First-principles data

crystal; symmetry; case; theory; remark; substitution energy [eV]
cubic Ru12W; Im-3, No. 204; Au_Ru center, 1 in 24; mBEEF; doubtful: it includes the strain energy of another functional's geometry; 0.44
tetragonal AgPt2Sc; I4/mmm, No. 139; Hf_Sc center, 1 in 8; DFT-PBEsol; -; -0.05